DFT results

Task: estimate the scalar-relativistic LDA result for a pair of neutral Lu and Hg atoms in vacuum (energies in the center-of-mass system, collision at zero impact parameter, lowest state found) (remark: not checked against measurements).
Answer: closest-approach distance at 1 eV 2.232 Å, closest-approach distance at 3 eV 2.061 Å, closest-approach distance at 10 eV 1.802 Å, closest-approach distance at 30 eV 1.536 Å, closest-approach distance at 100 eV 1.246 Å and closest-approach distance at 300 eV 1.003 Å

Q: What does HISS give for interstitial oxygen near the interface between amorphous HfO₂ and the underlying amorphous InGaZn₄O₇ (site in a-HfO₂ at 0.1 Å from interface no. 2, bound to 1 O in the +2 state and to 2 Hf plus 1 In in the -2 state) (remark: one site in one model; the defect moves or rebonds away from this site; not converged with the cell's size; the same calculation in HSE06 missed its lab check)?
A: The E(0/-2) − EV, with EV of amorphous InGaZn₄O₇ is 2.26 eV.

Task: estimate the DD-PBE0 on HSE06 geometries result for the Mg–C complex (Mg_B–C_N) in cubic BN (charge -1, spin 1/2, about C3v symmetry, nucleus: B with 4 N at 1.54 to 1.57 Å, 3.73 Å from the atom with the most spin, mean of 3 alike).
Answer: a_iso(¹¹B) 6.44 MHz, A_dip(¹¹B) (A∥ = A_iso + 2A_dip) 1.38 MHz, CQ(¹¹B) -0.19 MHz and integrated spin magnetization in the atom's Voronoi volume 0.009 electrons

Task: estimate the HSE06 on r2SCAN geometries result for an In atom (bonded to 5 O; to 6 O without the defect; 3.82 Å from the defect) at an O vacancy holding two H (charge +2; as one H on metal and a hydroxyl; the missing O was bonded to 3 In and 1 Zn; nearest metals Zn at 1.9 Å, In at 2.1 Å, In at 2.2 Å, Ga at 3.7 Å and In at 3.8 Å) in amorphous phase of In-Ga-Zn-O with 2:1:2 cation stoichiometry (remark: such values missed their lab check, which had only other elements; a learned potential made the glass; the sign means little, as η is near 1).
Answer: C_Q (e²qQ/h) of ¹¹⁵In -357 MHz

Task: estimate the B3LYP-D4/C-PCM result for the first transition state in the aqueous cleavage of the Si-O bond of Si(NH2)(OH)2-OSiH3 (a cluster model of silicon oxynitride) by H2PO4⁻ (3 further explicit waters, etchant at 1 mol/L, associative path; at this point: Si-O forms and H transfer).
Answer: distance between the central Si and the leaving O 1.619 Å, magnitude of the imaginary frequency ν‡ 381 1/cm, d(Si–O) of the forming bond 2.670 Å and entering group–reaction centre–leaving group angle 77 deg

Task: estimate the HSE06 on r2SCAN geometries result for the O atom (of those within 4 Å) whose 1s level changes most at an O vacancy holding one H (charge -1; with two electrons trapped on metals) in a-GaZnO (Ga:Zn = 1:5) (remark: such values missed their lab check; a learned potential made the glass; some sites may ionize in a larger cell; some sites aren't minima in HSE06; most sites are probably less stable than at charge +1).
Answer: mean abs(C_Q) of ¹⁷O over 7 sites coordinated by 4 Zn 2.03 MHz

Q: What does ωB97M-V/SMD//B3LYP-D4 give for the first transition state in the aqueous cleavage of the Zr-O bond of Zr(OSiH3)2(OH)-OSiH3 (a cluster model of a silicate of Zr) by H3PO4 (3 further explicit waters, etchant at 1 mol/L, a path on which the metal first binds the new group; at this point: Zr-O forms)?
A: The Zr-O WBO (bond to leaving group) is 0.87, the IAO atomic charge at the Zr centre is 1.75 e, the intrinsic atomic orbital (IAO) charge of the departing oxygen is -0.91 e and the Zr-O Wiberg bond order (forming bond) is 0.12.

Q: What does DFT-PBEsol give for diffusion of tantalum along the Σ3 (112)[1-10] symmetrical tilt grain boundary in body-centered cubic molybdenum (remark: the same calculation in r2SCAN missed its lab check)?
A: The segregation energy from the energetically most favorable site in bulk molybdenum (negative if exothermic) is 0.04 eV.

Task: estimate the DFT-PBEsol result for the band of the Mo-O stretch of O bonded to Mo (mixed with the Si-O stretch of O bonded to Mo and Si; the higher in wavenumber of 2 such; one mode per cell) at the reacting site after the step O-MoOCl3* + H → O-MoOCl2* + HCl (earlier: MoOCl4 binds at O-H and loses Cl as HCl) on alpha-cristobalite SiO₂ (101) surface carrying 4.9 × 10¹⁴ single silanols/cm² (computational cell 1.6 nm² in area) (remark: not checked against measurements; the product may have lower forms).
Answer: out-of-plane IR intensity per cell 120 km/mol

Task: estimate the LAK on r2SCAN geometries result for a Ga atom (neighbours O at 1.82, 1.83 and 1.87 Å; H at 1.64 Å; nearest metal Ga at 3.11 Å; 1.64 Å from the defect) at an O vacancy holding two H (charge 0; as two H on metals; the missing O was bonded to 3 In and 1 Ga; nearest metals Ga at 1.9 Å, In at 2.3 Å, In at 2.4 Å, In at 2.8 Å and Zn at 3.3 Å) in low-density amorphous structure of InGaZnO₄ at 5.53 grams per cubic centimetre (remark: such values missed their lab check; a learned potential made the glass; includes a lasting rearrangement of the glass).
Answer: NQCC C_Q for Ga-71 -13.3 MHz and quadrupolar asymmetry 0.16

Q: What does rev-vdW-DF2 give for an ordered monolayer of the carboxylic acid C7H6O2 (R-COOH → RCOO* + H*, R = phenyl, H* on a surface anion) on bare AlN(10-10) (3.24 molecules per nm², 1 per cell) (remark: this kind of calculation missed its lab check; such tilts were far too large)?
A: The angle between the chain axis and the surface normal is 44 deg.

Q: What does DFT-r2SCAN give for an In atom (bonded to 4 O and 1 H; to 4 O without the defect; 1.86 Å from the defect) at an O vacancy holding two H (charge +2; as one H on metal and a hydroxyl; the missing O was bonded to 1 In and 3 Zn; nearest metals Zn at 1.7 Å, In at 1.9 Å, Zn at 2.2 Å, Zn at 2.7 Å and In at 3.3 Å) in a-InZnO (In:Zn = 1:2) (remark: such values missed their lab check, which had only other elements; a learned potential made the glass)?
A: The C_Q (e²qQ/h) of ¹¹⁵In is -172 MHz and the quadrupolar asymmetry is 0.76.

Q: What does ωB97M-V/SMD//B3LYP-D4 give for the breaking of the Si-N bond by HF₂⁻(aq) in SiN_x modeled as the cluster Si(OH)₃-NH₂ (1 explicit waters beyond the reactants, c(etchant) = 1 mol/L, associative) (remark: this method missed its lab check; with so few waters the separated reactants lie too high, so the etchant seems too reactive)?
A: The ΔEel(separated reactants → product complex) is -102.4 kJ mol⁻¹.

Q: What does PBEsol on HSE06 geometries give for the Zn–N complex (Zn_Al–N_O) in α-Al₂O₃ (charge 0, spin 1, about C1 symmetry, nucleus: Al with 5 O at 1.84 to 1.96 Å and 1 N at 1.94 Å, 1.94 Å from the atom with the most spin)?
A: The aluminum-27 nuclear quadrupole coupling eQV_zz/h is -3.30 MHz and the integrated spin magnetization in the atom's Voronoi volume is 0.008 electrons.

Task: estimate the r2SCAN on r2SCAN+rVV10 geometries result for the reaction La-O + H2 → La-H + H-O of one molecule with one La-O bond in La₂O₃ in non-crystalline form (attack on the La of one LaO6 unit, at a 2.39 Å bond selected for a low-lying TS and product, leaving O shared by 3 La at 105° and 106° to that bond) (remark: barely checked against measurements; a learned potential made the glass; probably about 0.2 eV too low, to judge by coupled cluster on molecules; the search is unsure in glasses with a metal; the attacked bond doesn't fully break).
Answer: transition-state energy relative to the gas-phase molecule and pristine glass 0.33 eV and barrier height from the molecule's lowest-energy configuration adjacent to the bond 0.13 eV

Task: estimate the harmonic transition-state theory on RPBE//rev-vdW-DF2 result for the dissociation of adsorbed Si₃H₈ into adsorbed SiH₃SiH₂ and SiH₃ on the Ni/Si-terminated NiSi(111) surface bearing 8.6 CO per nm² (slab area 1.16 × 10⁻¹⁴ cm² per cell) (remark: the surface itself rearranges; the layer rearranges into a higher form than its reference, and a lower one may exist; the barrier may be too high, as the path starts above the reactants' lowest state).
Answer: log₁₀(k_−1/s⁻¹), reverse step, per site with θ = 1 for each reacting adsorbate, T = 300 °C -16.6

Task: estimate the r2SCAN+rVV10 result for Cl substituting for Si at the coincidence interface of B20 CoSi(001) with two sheets of graphene (substituting for Si 0.9 Å from the interface plane, one solute atom per 0.77 nm², matched at 4:15 surface cells, rotated by 15°, graphene strained by 0.8% and -3%) (remark: not checked against measurements; an idealized interface, with no sites tried inside the graphene; r2SCAN probably overstates its magnetism; may not be fully relaxed; the host has moments that may be an artifact; the interface was relaxed in a higher electronic state; the solute relaxes over 1 Å off that site).
Answer: impurity segregation energy with respect to a substitutional lattice site in bulk CoSi (negative if bound) -3.73 eV

Q: What does DFT-PBEsol give for CaTiO₃ (perovskite, 8 f.u.) with 1 In-for-Ti and 1 Ta-for-Ti substitutions (most stable configuration found, fully relaxed, P1 symmetry, pseudocubic a ≤ b ≤ c, clamped single-domain values at 0 K) (remark: the same calculation in r2SCAN+rVV10 missed its lab check; the cell is polar, so this may be a frozen ferroelectric's response; r2SCAN+rVV10 overestimates undoped CaTiO3's permittivity)?
A: The average total (electronic + ionic) dielectric constant is 118, the static relative permittivity along the a axis is 164, the b-axis static dielectric constant is 92.3 and the static k value in the c direction is 96.8.

Task: estimate the r2SCAN ΔSCF result for the nearest metal to an H on metal at interstitial H (charge -1) in amorphous phase of In-Ga-Zn-O with 4:2:3 cation stoichiometry (remark: not checked against measurements; a learned potential made the glass; some sites include a lasting rearrangement of the glass; most sites probably have a lower form).
Answer: dispersion (1 s.d.) of zinc 2p core-level shifts among the 8 such sites occupied by zinc 0.17 eV

Task: estimate the DFT-HSE06 result for an O atom (bonded to 3 Zr at 2.02 to 2.20 Å; 2.1 Å from the defect's centre; 5.1 Å into the amorphous Hf0.5Zr0.5O2 from the interface) at an O vacancy (charge +2; 5.6 Å into the amorphous Hf0.5Zr0.5O2 from the interface) in a stack of amorphous Hf0.5Zr0.5O2 on amorphous SiO2 (remark: one small model of the interface; includes a wider rearrangement of the stack).
Answer: oxygen partial atomic charge (IAO scheme, ground state) -0.80 e

Q: What does rev-vdW-DF2//r2SCAN+rVV10 give for the etch step *TiF3 + HF(g) → *TiF3-F + H (on 1 OH) (HF splitting its H-F bond; once the site has reacted with 3 HF) on pristine anatase TiO₂(001) (periodic surface cell, 1.28 nm² in area) (remark: not checked against measurements; the surface is metastable, as it has a lower form)?
A: The binding energy of the reactant on the surface before reaction (negative if bound) is -0.57 eV and the reaction energy ΔEr from the isolated reactants to the product is -0.64 eV.

Task: estimate the ωB97X-D3(BJ) result for the reactant complex of the gas-phase addition Nb((CH3)3CN)(N(CH3)2)3 + SiH2Cl2 → Nb(SiH2ClNC(CH3)3)(N(CH3)2)3Cl (singlet state).
Answer: entropy difference ΔS vs. free reactants (298 K, 1 bar) -196.4 J/(mol K), N–Si bond length (additional bond between the reactants) 1.95 Å, N-Si Mayer bond order (extra bond between the reactants) 0.63 and total Hirshfeld charge of the reactant 1 fragment 0.22 e

Q: What does transition-state theory on r2SCAN+rVV10 give for the reaction O-H* + Ti(NMe2)4 → O-Ti(NMe2)3* + HNMe2 (first ligand exchange) on hydroxylated bixbyite Y₂O₃(111) with 3.1 bridging OH/nm² (slab model with a 1.94 nm² lateral cell) (remark: this method missed its lab check on barriers; a higher saddle may lie on the way; other bonds change too)?
A: The lg(k/s⁻¹), adsorbed state → TS, at 100 °C is -1.2, the lg(k/s⁻¹), adsorbed state → TS, at 200 °C is 1.8, the lg(k/s⁻¹), adsorbed state → TS, at 300 °C is 3.8 and the lg(k/s⁻¹), adsorbed state → TS, at 400 °C is 5.2.

Task: estimate the DFT-r2SCAN result for an N vacancy with added H near the interface of pseudomorphic Al0.25Ga0.75N on GaN(0001) (1.6 Å into the Al0.25Ga0.75N from interface 2, the N face, (000-1), of GaN against Al0.25Ga0.75N) (remark: one site in one model; shallow levels aren't counted; the passivant doesn't stay bonded at the defect).
Answer: q(EF = E_VBM), GaN 2 e and q(EF = E_CBM), GaN 0.00 e